Crystal & Symmetry & Case & Functional & Result \\
\hline
InGaN$_{2}$ & No. 156 & - & WC & E$_{form}$ -0.19 eV/atom \\
B2AsSb & R3m & +2% uniaxial strain along [0001] & PBEsol & lattice constant a 3.529 Å; c 17.71 Å; ρ 5.695 g/cm^3; mean nearest-neighbour distance 2.129 Å; shortest Sb–neighbor distance in the first coordination shell 2.203 Å; longest Sb–neighbour distance in the first coordination sphere 2.302 Å \\